First-principles data

Calculations on the reaction Hf(PMe3)2* + 4 F* → Hf vacancy + HfF4(PMe3)2(g) at a top Hf atom (originally bonded to 6 F; already out on the surface, 6.3 Å from its lattice site) on fluorinated m-HfO2(-111) with 18.3 F/nm² (1.31 nm² supercell with the surface rebuilt) with RPBE//r²SCAN+rVV10 (remark: not checked against measurements; a state may be metastable; the surface has many rebuilt forms, and lower ones may exist; the surface is metastable, as it has a lower form) yield a desorption energy of the etch product of 0.83 eV.